Task: estimate the HSE result for an aluminum vacancy defect neighboring nitrogen on the oxygen site (Vac$_{Al}$–N$_{O}$) in alpha-Al$_{2}$O$_{3}$ in R$\bar{3}$c, #167 (charge -3, spin 1/2, about C1 symmetry, nucleus: O with 4 Al at 1.83 to 1.97 Å, 2.67 Å from the atom with the most spin).
Answer: smallest-magnitude principal value of the ¹⁷O hyperfine tensor -5.78 MHz, principal component of A(¹⁷O) with the second-largest magnitude -5.80 MHz, principal component of A(¹⁷O) with the largest absolute value -14.6 MHz and A$_{iso}$^core(¹⁷O) 1.98 MHz